Computed values

We ran PBE on an isolated sheet of WReSe4 and found that its density of states within about 0.2 eV of the Fermi energy is 0.425 states/eV per atom.
We ran PET-OMat-S (machine-learned potential) on In4AlP5 (Imm2) and found that its Hill-averaged shear modulus GH is 34.19 GPa, its E_VRH is 86.82 GPa, its ν_VRH is 0.270, its Vickers hardness predicted by an empirical model is 5.163 GPa, its vL (polycrystal) is 5.061 km s⁻¹ and its transverse wave speed cT in a polycrystalline solid is 2.842 km s⁻¹.
We ran PBE on Hf4TiN5 (R-3m) and found that its density of states within about 0.2 eV of the Fermi energy is 0.327 states/eV per atom.
We ran optB88-vdW on an isolated sheet of GeSnS4 and found that its E_vac − E_CBM is 5.80 eV.
When TaRuS4 (P21/c) (at 5 GPa) is calculated with r2SCAN, the density of states within about 0.4 eV of the Fermi energy is 0.420 states/eV per atom.
We ran rSCAN on ScHf5 (P-62m) and found that its density of states within about 0.2 eV of the Fermi energy is 0.627 states/eV per atom.
When PdNi3Ge4 (Pm) (-2.25% axial strain along [001] at fixed cross-section) is calculated with PBEsol, the density of states within about 0.2 eV of the Fermi energy is 0.275 states/eV per atom, the strain energy Es is 4.871 meV atom⁻¹ and the applied uniaxial stress (σ > 0 for tension) is -4.916 GPa.
When h-TiAl2 (ε_[100] = +1.2%, uniaxial) is calculated with PET-OMat-S (machine-learned potential), the lowest zone-centre optic mode frequency (negative when imaginary) is 208.6 cm^-1.
When Cd2Zn2S3Se (P3m1) (under biaxial strain of +1.5% in the (0001) plane) is calculated with HSE06@PBE, the computed bandgap is 1.77 eV.
When SrMgSi (P4/nmm) is calculated with PBEsol (remark: without LO-TO splitting), the highest Γ-point phonon frequency is 299 cm^-1.
When WMo2VS8 (Pmm2) (under biaxial strain of +4.5% in the (001) plane) is calculated with GFN1-xTB (tight binding), the density of states within about 0.4 eV of the Fermi energy is 0.492 states/eV per atom, the strain energy Es is 22.59 meV atom⁻¹ and the average in-plane stress (σxx + σyy)/2 (tensile > 0) is 4.092 GPa.
When Co2MoVAs4 (P-6m2) is calculated with PW91, the density of states within about 0.2 eV of the Fermi energy is 0.583 states/eV per atom.
We ran PBE on LaZn3Si2 (P6/mmm) (P63/m before relaxation) (remark: doubtful: it includes the strain energy of another functional's geometry) and found that its energy per atom referenced to the P6/mmm structure is 3.20 meV atom⁻¹.
We ran PET-OMAD-S (machine-learned potential) on Mg2GaVP4 (I-4) and found that its lowest zone-centre optic mode frequency (negative when imaginary) is 86.65 cm^-1.
When tetragonal rutile SnO2 ([001]–[100] shear strain: +3.6%) is calculated with PBEsol, the strain energy Es is 4.398 meV atom⁻¹ and the tangential stress is 3.196 GPa.
When SrCaRu2O6 (I-42m) (ε_[100] = +1.5%, uniaxial) is calculated with PBE, the volume is 12.1 Å³/atom.